First-principles data

amorphous HfO$_{2}$ surface with an OH density of 6.7 nm⁻², pyrrole adsorbed, 1.19 nm² cell, gas at 10 Pa; transition-state theory on ωB97M-V//r²SCAN+rVV10 (remark: not checked against measurements; one patch of a glass that a learned potential made); log10 of the equilibrium fractional coverage by the intact molecule, ignoring reactions (250 °C): -4.0
amorphous TiO$_{2}$ surface with an OH density of 4.1 nm⁻², bis(ethylcyclopentadienyl)ruthenium adsorbed on a full inhibitor layer of aniline (bound by aniline + OH* → C6H6N* + H2O; 2.7 per nm²), 1.46 nm² cell, gas at 10 Pa; transition-state theory on HSE06-D3(BJ)//r²SCAN+rVV10 (remark: not checked against measurements; one patch of a glass that a learned potential made; with estimated vibrations); log10 of the equilibrium fractional coverage by the intact molecule, ignoring reactions (250 °C): -3.4
amorphous SiO$_{2}$ surface with an OH density of 4.1 nm⁻², (cyclopentadienyl)tris(dimethylamido)hafnium adsorbed on a full inhibitor layer of butyltrihydroxysilane (bound by Si(nBu)(OH)3 + H* → SiC4H11O2* + H2O; 2.8 per nm²), 1.45 nm² cell, gas at 10 Pa; transition-state theory on HSE06-D3(BJ)//r²SCAN+rVV10 (remark: not checked against measurements; one patch of a glass that a learned potential made; the slab has a lower form; with estimated vibrations); log10 of the equilibrium fractional coverage by the intact molecule, ignoring reactions (250 °C): -6.5
bare tungsten(110), HfCl4 adsorbed on a full inhibitor layer of 1,3-diisopropylimidazol-2-ylidene (bound by IiPr → C9H15N2* + ½ H2; 1.3 per nm²), less one molecule per cell,, 1.48 nm² cell, gas at 10 Pa; transition-state theory on r²SCAN+rVV10 (remark: not checked against measurements; with estimated vibrations); log10 of the equilibrium fractional coverage by the intact molecule, ignoring reactions (250 °C): 0.0
a-Si$_{3}$N$_{4}$ surface bearing 4.3 NH$_{2}$ groups and 4.3 NH groups per nm², RuO4 adsorbed on a full inhibitor layer of butylamine (bound by BuNH2 → C4H11N*; 1.7 per nm²), less one molecule per cell,, 1.16 nm² cell, gas at 10 Pa; transition-state theory on rev-vdW-DF2//r²SCAN+rVV10 (remark: not checked against measurements; a better pose may have been missed; one patch of a glass that a learned potential made; the adsorbed precursor is ionized, so this holds only at about one per cell; the slab has a lower form; with estimated vibrations); log10 of the equilibrium fractional coverage by the intact molecule, ignoring reactions (250 °C): -4.1
bare ruthenium(0001), tris(dimethylamino)silane adsorbed on a full inhibitor layer of aniline (bound by aniline → C6H6N* + ½ H2; 1.9 per nm²), 1.57 nm² cell, gas at 10 Pa; transition-state theory on rev-vdW-DF2//r²SCAN+rVV10 (remark: not checked against measurements; with estimated vibrations); log10 of the equilibrium fractional coverage by the intact molecule, ignoring reactions (250 °C): -7.5
pristine TiN(100), tetrakis(dimethylamido)hafnium adsorbed on a full inhibitor layer of butanethiol (bound by BuSH → C4H9S* + ½ H2; 5.6 per nm²), 1.78 nm² cell, gas at 10 Pa; transition-state theory on rev-vdW-DF2//r²SCAN+rVV10 (remark: not checked against measurements; its electronic state is in doubt; the reference layer relaxed to a lower form; with estimated vibrations); log10 of the equilibrium fractional coverage by the intact molecule, ignoring reactions (250 °C): -11.5
amorphous Al$_{2}$O$_{3}$ surface with an OH density of 7.2 nm⁻², tetrakis(dimethylamido)hafnium adsorbed on a full inhibitor layer of acetylacetone (enol) (bound by Hacac + OH* → C5H7O2* + H2O; 3.6 per nm²), less one molecule per cell,, 1.11 nm² cell, gas at 10 Pa; transition-state theory on rev-vdW-DF2//r²SCAN+rVV10 (remark: not checked against measurements; one patch of a glass that a learned potential made; the slab has a lower form; with estimated vibrations); log10 of the equilibrium fractional coverage by the intact molecule, ignoring reactions (250 °C): -10.2